DFT results

According to r²SCAN, a Ga atom (bonded to 4 O; to 5 O without the defect; 3.01 Å from the defect) at an O vacancy (charge +2; the missing O was bonded to 1 In and 2 Ga; nearest metals Ga at 2.0 Å, In at 2.0 Å, Ga at 3.0 Å, Ga at 3.1 Å and Ga at 3.5 Å) in amorphous multicomponent oxide with In, Ga and Zn cations in a mole ratio of 2:3:1 (remark: not checked against measurements; a learned potential made the glass; without the cell's charged background, about 0.2 eV higher per unit of positive charge; with the core hole its sign may differ) has an initial-state Ga 1s binding energy relative to the average for gallium in the defect-free film of 0.37 eV and a Ga 1s binding energy shift without final-state effects, relative to the same atom in the absence of the defect of 0.10 eV.
At the r²SCAN level, a Ga atom (bonded to 4 O; to 5 O without the defect; 2.29 Å from the defect) at an O vacancy holding one H (charge -1; as H on metal; the missing O was bonded to 1 In and 3 Ga; nearest metals Ga at 1.4 Å, Ga at 2.0 Å, Ga at 2.3 Å, In at 3.1 Å and Ga at 3.3 Å) in amorphous indium-gallium oxide (1:2 In:Ga) (remark: not checked against measurements; a learned potential made the glass; metals trap two of the electrons, and in HSE06 such forms are almost never as stable as charge +1; without the cell's charged background, about 0.2 eV higher per unit of positive charge; with the core hole its sign may differ) shows an initial-state Ga 1s binding energy relative to the average for gallium in the defect-free film of 0.24 eV and a Ga 1s binding energy shift without final-state effects, relative to the same atom in the absence of the defect of 0.29 eV.
According to r²SCAN, a Ga atom (bonded to 4 O; 2.54 Å from the defect) at interstitial H (charge -1; as a hydroxyl; nearest metals Ga at 2.5 Å, Zn at 2.5 Å, Ga at 2.5 Å, Ga at 2.5 Å and Ga at 2.7 Å) in amorphous multicomponent oxide with In, Ga and Zn cations in a mole ratio of 1:4:1 (remark: not checked against measurements; a learned potential made the glass; metals trap two of the electrons, and in HSE06 such forms are almost never as stable as charge +1; includes a lasting rearrangement of the glass; without the cell's charged background, about 0.2 eV higher per unit of positive charge; with the core hole its sign may differ) has an initial-state Ga 1s binding energy relative to the average for gallium in the defect-free film of 0.13 eV and a Ga 1s binding energy shift without final-state effects, relative to the same atom in the absence of the defect of 0.00 eV.
At the r²SCAN level, a Ga atom (bonded to 5 O; 3.37 Å from the defect) at interstitial H (charge -1; as H on metal; nearest metals Zn at 1.6 Å, Ga at 1.7 Å, Ga at 3.1 Å, Zn at 3.2 Å and Zn at 3.4 Å) in amorphous Ga-Zn oxide (Ga:Zn = 1:5) (remark: not checked against measurements; a learned potential made the glass; usually not the lowest form at this charge; without the cell's charged background, about 0.2 eV higher per unit of positive charge; with the core hole its sign may differ) shows an initial-state Ga 1s binding energy relative to the average for gallium in the defect-free film of 0.22 eV and a Ga 1s binding energy shift without final-state effects, relative to the same atom in the absence of the defect of 0.00 eV.
At the r²SCAN level, a Ga atom (bonded to 5 O; 2.33 Å from the defect) at interstitial H (charge -1; as a hydroxyl; nearest metals Ga at 2.3 Å, Ga at 2.8 Å, Ga at 2.8 Å, Ga at 2.8 Å and Ga at 3.2 Å) in amorphous indium-gallium oxide (1:5 In:Ga) (remark: not checked against measurements; a learned potential made the glass; the structure isn't a minimum in HSE06; metals trap two of the electrons, and in HSE06 such forms are almost never as stable as charge +1; without the cell's charged background, about 0.2 eV higher per unit of positive charge; with the core hole its sign may differ) shows an initial-state Ga 1s binding energy relative to the average for gallium in the defect-free film of 0.39 eV and a Ga 1s binding energy shift without final-state effects, relative to the same atom in the absence of the defect of 0.10 eV.
At the r²SCAN level, a Ga atom (bonded to 4 O; 3.42 Å from the defect) at an O vacancy (charge +2; the missing O was bonded to 1 Ga and 3 Zn; nearest metals Ga at 2.0 Å, Zn at 2.1 Å, Zn at 2.7 Å, Zn at 2.8 Å and Ga at 3.4 Å) in amorphous In-Ga-Zn oxide (In:Ga:Zn = 1:3:6) (remark: not checked against measurements; a learned potential made the glass; without the cell's charged background, about 0.2 eV higher per unit of positive charge; with the core hole its sign may differ) shows an initial-state Ga 1s binding energy relative to the average for gallium in the defect-free film of 0.33 eV and a Ga 1s binding energy shift without final-state effects, relative to the same atom in the absence of the defect of 0.21 eV.
According to r²SCAN, a Ga atom (bonded to 4 O; 3.72 Å from the defect) at an O vacancy (charge +2; the missing O was bonded to 2 Ga and 1 Zn; nearest metals Ga at 1.9 Å, Ga at 2.0 Å, Zn at 2.0 Å, Zn at 3.2 Å and Ga at 3.3 Å) in amorphous Ga-Zn oxide (Ga:Zn = 2:1) (remark: not checked against measurements; a learned potential made the glass; includes a lasting rearrangement of the glass; without the cell's charged background, about 0.2 eV higher per unit of positive charge; with the core hole its sign may differ) has an initial-state Ga 1s binding energy relative to the average for gallium in the defect-free film of -0.27 eV and a Ga 1s binding energy shift without final-state effects, relative to the same atom in the absence of the defect of -0.07 eV.
According to r²SCAN, a Ga atom (bonded to 4 O and 1 H; to 4 O without the defect; 1.76 Å from the defect) at an O vacancy with one H 2.2 Å away (charge -1; as H on metal; the missing O was bonded to 2 Ga and 1 Zn; the metals nearest to the vacant site are Ga at 1.4 Å, Ga at 1.6 Å, Zn at 2.4 Å, Ga at 2.7 Å and Zn at 3.1 Å) in amorphous Ga-Zn oxide (Ga:Zn = 5:1) (remark: not checked against measurements; a learned potential made the glass; metals trap two of the electrons; without the cell's charged background, about 0.2 eV higher per unit of positive charge; with the core hole its sign may differ) has an initial-state Ga 1s binding energy relative to the average for gallium in the defect-free film of -0.17 eV and a Ga 1s binding energy shift without final-state effects, relative to the same atom in the absence of the defect of -0.04 eV.
According to r²SCAN, a Ga atom (bonded to 4 O; 4.00 Å from the defect) at interstitial H (charge -1; as H on metal; nearest metals Zn at 1.6 Å, Zn at 1.8 Å, Zn at 3.0 Å, Zn at 3.6 Å and Ga at 3.7 Å) in amorphous multicomponent oxide with In, Ga and Zn cations in a mole ratio of 3:1:2 (remark: not checked against measurements; a learned potential made the glass; usually not the lowest form at this charge; includes a lasting rearrangement of the glass; without the cell's charged background, about 0.2 eV higher per unit of positive charge; with the core hole its sign may differ) has an initial-state Ga 1s binding energy relative to the average for gallium in the defect-free film of -0.12 eV and a Ga 1s binding energy shift without final-state effects, relative to the same atom in the absence of the defect of -0.12 eV.
At the r²SCAN level, a Ga atom (bonded to 4 O; 2.32 Å from the defect) at interstitial H (charge -1; as a hydroxyl; nearest metals Ga at 2.3 Å, Ga at 2.3 Å, Ga at 2.4 Å, Ga at 2.5 Å and Ga at 2.9 Å) in amorphous form of Ga2O3 (remark: not checked against measurements; a learned potential made the glass; metals trap two of the electrons; includes a lasting rearrangement of the glass; without the cell's charged background, about 0.2 eV higher per unit of positive charge; with the core hole its sign may differ) shows an initial-state Ga 1s binding energy relative to the average for gallium in the defect-free film of 0.10 eV and a Ga 1s binding energy shift without final-state effects, relative to the same atom in the absence of the defect of 0.31 eV.
According to r²SCAN, a Ga atom (bonded to 4 O; 3.09 Å from the defect) at an O vacancy with one H 2.1 Å away (charge -1; as H on metal; the missing O was bonded to 1 In, 1 Ga and 1 Zn; the metals nearest to the vacant site are Zn at 1.5 Å, Ga at 1.6 Å, In at 2.4 Å, Ga at 3.1 Å and Zn at 3.3 Å) in amorphous multicomponent oxide with In, Ga and Zn cations in a mole ratio of 1:3:2 (remark: not checked against measurements; a learned potential made the glass; the structure isn't a minimum in HSE06; metals trap two of the electrons, and in HSE06 such forms are almost never as stable as charge +1; without the cell's charged background, about 0.2 eV higher per unit of positive charge; with the core hole its sign may differ) has an initial-state Ga 1s binding energy relative to the average for gallium in the defect-free film of 0.27 eV and a Ga 1s binding energy shift without final-state effects, relative to the same atom in the absence of the defect of 0.10 eV.
According to r²SCAN, a Ga atom (neighbours O at 1.88, 1.88, 1.92 and 2.03 Å; H at 1.69 Å; nearest metal Ga at 3.01 Å; 1.69 Å from the defect) at an O vacancy holding one H (charge -1; as H on metal; the missing O was bonded to 1 In, 1 Ga and 1 Zn; nearest metals Ga at 1.7 Å, Zn at 1.7 Å, In at 2.4 Å, Ga at 2.6 Å and In at 2.9 Å) in amorphous form of InGaZnO4 (remark: not checked against measurements; a learned potential made the glass; it may ionize in a larger cell; metals trap two of the electrons, and in HSE06 such forms are almost never as stable as charge +1; without the cell's charged background, about 0.2 eV higher per unit of positive charge; with the core hole its sign may differ) has an initial-state Ga 1s binding energy relative to the average for gallium in the defect-free film of -0.15 eV and a Ga 1s binding energy shift without final-state effects, relative to the same atom in the absence of the defect of -0.23 eV.
At the r²SCAN level, a Ga atom (bonded to 4 O; 3.95 Å from the defect) at interstitial H (charge -1; as H on metal; nearest metals In at 1.8 Å, In at 1.9 Å, Ga at 2.8 Å, In at 3.1 Å and In at 3.4 Å) in amorphous indium-gallium oxide (3:1 In:Ga) (remark: not checked against measurements; a learned potential made the glass; usually not the lowest form at this charge; without the cell's charged background, about 0.2 eV higher per unit of positive charge; with the core hole its sign may differ) shows an initial-state Ga 1s binding energy relative to the average for gallium in the defect-free film of 0.17 eV and a Ga 1s binding energy shift without final-state effects, relative to the same atom in the absence of the defect of 0.00 eV.
According to r²SCAN, a Ga atom (bonded to 4 O; 2.58 Å from the defect) at interstitial H (charge +1; as a hydroxyl; nearest metals Zn at 2.4 Å, Zn at 2.5 Å, In at 2.6 Å, Ga at 2.6 Å and Ga at 2.8 Å) in amorphous multicomponent oxide with In, Ga and Zn cations in a mole ratio of 4:1:1 (remark: not checked against measurements; a learned potential made the glass; without the cell's charged background, about 0.2 eV higher per unit of positive charge; with the core hole its sign may differ) has an initial-state Ga 1s binding energy relative to the average for gallium in the defect-free film of 0.16 eV and a Ga 1s binding energy shift without final-state effects, relative to the same atom in the absence of the defect of 0.11 eV.
According to r²SCAN, a Ga atom (bonded to 4 O; 3.93 Å from the defect) at interstitial H (charge +1; as a hydroxyl; nearest metals In at 2.3 Å, In at 2.5 Å, In at 2.8 Å, In at 2.8 Å and In at 2.8 Å) in amorphous indium-gallium oxide (2:1 In:Ga) (remark: not checked against measurements; a learned potential made the glass; without the cell's charged background, about 0.2 eV higher per unit of positive charge; with the core hole its sign may differ) has an initial-state Ga 1s binding energy relative to the average for gallium in the defect-free film of -0.27 eV and a Ga 1s binding energy shift without final-state effects, relative to the same atom in the absence of the defect of -0.07 eV.
At the r²SCAN level, a Ga atom (bonded to 4 O; 3.89 Å from the defect) at interstitial H (charge -1; as H on metal; nearest metals Zn at 1.6 Å, Zn at 1.7 Å, Ga at 3.2 Å, Ga at 3.2 Å and Ga at 3.5 Å) in amorphous gallium-zinc oxide (1:1 Ga:Zn) (remark: not checked against measurements; a learned potential made the glass; usually not the lowest form at this charge; includes a lasting rearrangement of the glass; without the cell's charged background, about 0.2 eV higher per unit of positive charge; with the core hole its sign may differ) shows an initial-state Ga 1s binding energy relative to the average for gallium in the defect-free film of -0.10 eV and a Ga 1s binding energy shift without final-state effects, relative to the same atom in the absence of the defect of 0.00 eV.